DFT results

* Sb2Se2Te (R3m, no. 160), Si-on-Te substitution, 1 in 7: HSE06+D3(BJ) (remark: doubtful: it includes the strain energy of another functional's geometry) substitutional energy 1.9 eV